Fm-3m Co2MnSi(111) on P63/mmc MoTe2(0001) by r2SCAN+rVV10 → minimum atom–atom distance between film and substrate 2.38 Å, potential step due to the interface dipole -0.12 eV
K₃OI(100) [Pm3̄m] covered by LuIr₂(100) [Fd3̄m] by r2SCAN+rVV10 → minimum atom–atom distance between film and substrate 2.04 Å, potential step due to the interface dipole 2.73 eV
Gd₂Sn₂O₇(110) [Fd3̄m] covered by Ca₂Nb₂O₇(110) [Fd3̄m] by r2SCAN+rVV10 → W_sep 3.09 J/m2, minimum atom–atom distance between film and substrate 1.97 Å, potential step due to the interface dipole 0.13 eV
Pb₃O₄(100) [Pbam] covered by C(110) [Fd3̄m] by r2SCAN+rVV10 → minimum atom–atom distance between film and substrate 1.37 Å
Y5Si3 on InP(001) by r2SCAN with HSE06 band edges (remark: this method failed its lab check) → n-SBH -0.02 eV, p-SBH 1.36 eV
Nb(110)/NaCl(001) interface by r2SCAN+rVV10 → vertical distance across the interface 2.98 Å
Ti(0001) on ScN(001) (rock salt structure) by r2SCAN+rVV10 with HSE06 band edges → n-SBH -0.58 eV
amorphous Al0.5Ta0.5O1.22N0.52 on 4H-SiC by DFT (r2SCAN) (remark: a learned potential made the glass) → mass density of the insulator 5.916 g/cm3, optical permittivity of the dielectric 4.108
YNi₂(110) [Fd3̄m] covered by W₂C(010) [Pbcn] by r2SCAN+rVV10 → W_sep 4.71 J/m2, minimum atom–atom distance between film and substrate 1.91 Å, interfacial contact potential 0.69 eV
Sr₃P₂O₈(0001) [R3̄m] on SiO₂(101̄0) [P3₂21] by r2SCAN+rVV10 with HSE06 band edges → valence band step from SiO₂ to Sr₃P₂O₈ 0.43 eV, conduction band step from SiO₂ to Sr₃P₂O₈ 0.10 eV
Cu₂ZnGeS₄(110) [I4̄2m] covered by ScPtSb(110) [F4̄3m] by r2SCAN+rVV10 → W_sep 1.29 J/m2, minimum atom–atom distance between film and substrate 2.47 Å, potential step due to the interface dipole -0.68 eV
MgI₂(0001) [P3̄m1] covered by HfZrO₄(001) [P2₁] [ferroelectric hafnia (100)] by r2SCAN+rVV10 → W_sep 0.26 J/m2, minimum atom–atom distance between film and substrate 3.37 Å, potential step due to the interface dipole 0.16 eV
film of NbB on AlGaN₂(0001̄) by DFT (r2SCAN) → specific interfacial energy 1.50 J/m2
Fm-3m HfO2(110) on I-42d SiO2(100) by r2SCAN+rVV10 with HSE06 band edges → valence band step from SiO₂ to HfO₂ 0.81 eV, conduction band step from SiO₂ to HfO₂ -1.58 eV
Fm-3m RbF(100) on R3m BaTiO3(11-20) by r2SCAN+rVV10 → W_sep 0.39 J/m2, minimum atom–atom distance between film and substrate 2.59 Å, potential step due to the interface dipole -1.95 eV
TiPdGe on GaN(0001) by r2SCAN with HSE06 band edges (remark: this method failed its lab check) → n-SBH 1.15 eV, p-SBH 2.00 eV
ZrS₃(001) [P2₁/m] covered by Mg₂Si(110) [Fm3̄m] by r2SCAN+rVV10 → W_sep 0.91 J/m2, minimum atom–atom distance between film and substrate 2.33 Å, potential step due to the interface dipole -1.34 eV
IrO₂(110) [P4₂/mnm] covered by Ni₃Sn₄(100) [C2/m] by r2SCAN+rVV10 → W_sep 1.97 J/m2, minimum atom–atom distance between film and substrate 1.94 Å, interfacial contact potential -1.46 eV
B₂O₃/SiGe₃ stack by r2SCAN with hybrid band edges (remark: a learned potential made the glass; this method failed its lab check) → electron injection barrier 4.46 eV, hole injection barrier 5.106 eV
junction between K₀.₅Ag₀.₅NbO₃ and LaScO₃ on a (001) LaScO₃ substrate by a dielectric-dependent hybrid + spin-orbit coupling (remark: this method failed a lab check: barrier for electrons) → conduction band step from K₀.₅Ag₀.₅NbO₃ to LaScO₃ 3.023 eV
Ba₂SnO₄(001) [I4/mmm] covered by HfTe₂(0001) [P3̄m1] by r2SCAN+rVV10 → minimum atom–atom distance between film and substrate 3.30 Å, potential step due to the interface dipole 1.07 eV
RbSmS₂(101̄4) [R3̄m] covered by TaO₂(100) [P4₂/mnm] by r2SCAN+rVV10 (remark: this method failed a lab check: work of separation) → W_sep 0.81 J/m2
film of largely disordered AlIr on Al₂O₃, interfacial oxygen 7 nm⁻² by DFT (r2SCAN) (remark: a learned potential made the glass) → vacuum work function of the separated metal slab 5.271 eV
PdGa(100) [P2₁3] covered by CoSi(100) [P2₁3] by r2SCAN+rVV10 → W_sep 2.48 J/m2, minimum atom–atom distance between film and substrate 2.28 Å, interfacial contact potential 0.05 eV
BiVO₄(010) [Pbcn] on Lu₂O₃(100) [Ia3̄] by r2SCAN+rVV10 with HSE06 band edges → valence band step from Lu₂O₃ to BiVO₄ -0.12 eV, conduction band step from Lu₂O₃ to BiVO₄ -2.29 eV
Sr₂Sn(001) [Pnma] on ZnS(100) [F4̄3m] by r2SCAN+rVV10 with HSE06 band edges → valence band step from ZnS to Sr₂Sn 1.93 eV, conduction band step from ZnS to Sr₂Sn -0.95 eV
Ag3Sn on ZnTe(001) by r2SCAN with HSE06 band edges (remark: this method failed its lab check) → n-SBH 1.28 eV, p-SBH 0.68 eV
I4/mmm Ba2SnO4(001) on Pnma PrScO3(101) by r2SCAN+rVV10 with HSE06 band edges (remark: 4f levels left out) → valence band step from PrScO₃ to Ba₂SnO₄ -0.03 eV, conduction band step from PrScO₃ to Ba₂SnO₄ -1.68 eV
Bi incorporated on Ge or Si sites at the boundary between the Si₀.₇₅Ge₀.₂₅ layer and the underlying Si(110), 1.19×10¹⁴ per cm² by hybrid DFT (HSE06) (remark: the alloy is an ordered stand-in) → E(Si site, interior of Si) − E(main interface site) 0.02 eV, energy on the substitutional site in the first atomic layer of Si relative to the main interface site 0.01 eV, E(Ge site, 2nd Si₀.₇₅Ge₀.₂₅ atomic layer) − E(main interface site) 0.00 eV, energy change on moving the impurity from the main interface site to the Ge site in the bulk of Si₀.₇₅Ge₀.₂₅ 0.01 eV
LaN(100) [Fm3̄m] covered by AlInN₂(010) [Pmc2₁] [wurtzite (10-10)] by r2SCAN+rVV10 → W_sep 1.48 J/m2, minimum atom–atom distance between film and substrate 2.24 Å, potential step due to the interface dipole 1.45 eV
HfGeO₄(001) [I4₁/a] on BaS₃(001) [P4̄2₁m] by r2SCAN+rVV10 with HSE06 band edges → valence band step from BaS₃ to HfGeO₄ -2.41 eV, conduction band step from BaS₃ to HfGeO₄ 1.38 eV
ZrSe₃(001) [P2₁/m] on SrSe(100) [Fm3̄m] by r2SCAN+rVV10 with HSE06 band edges → valence band step from SrSe to ZrSe₃ -0.43 eV, conduction band step from SrSe to ZrSe₃ -2.42 eV